Computed values

A nanosheet of C₄PbSi₄Sn (R3m) (layer count 2) was studied in PBE (remark: doubtful), where its vacuum work function equals 4.72 eV.

Within PBE, the (010) surface plane of PdSiW (Pnma) (film thickness 3.6 Å) is found to have a vacuum work function of 4.63 eV.

Measurements on TiN (Fm-3m) find a work function of 3.74 eV (approximate value). Within PBE+rVV10L, the (001) surface plane of rock salt titanium nitride (Fm-3m) (film thickness 12.8 Å) is found to have a vacuum work function of 3.02 eV.

Neutral V(Hf) in a sheet of HfO₂ (hafnium oxide) (36-atom simulation cell) was studied in PBE, where its vacuum work function equals 7.97 eV.

Within r2SCAN, the (10-10) surface of ZnNiTe2 (P-3m1) (7.3 Å film) is found to have a vacuum work function of 4.83 eV.

Within LDA, a sheet of WMoSe2Te2 (Pmn21) (1 layer) (remark: doubtful) is found to have a vacuum work function of 4.70 eV.

A sheet of Nb2Se3S was studied in PBEsol, where its vacuum work function equals 5.68 eV.

Within PBE+D3(BJ), the (100) surface plane of BiCuOTe (P4/nmm) (film thickness 10.0 Å) is found to have a vacuum work function of 3.77 eV.